RPBE-D3//r2SCAN+rVV10 gives SiMe3Cl adsorbed on bare Si(111), with adatoms and rest atoms (2×2) (coverage 0.65 per nm², reacted: split into SiC3H9 (on Si) and Cl (on Si), 1 Si-Cl bond opened) (remark: the same calculation in r2SCAN+rVV10 missed its lab check; other products may be lower) an E_ads for reactive adsorption from the gas phase (negative if exothermic) of -1.81 eV.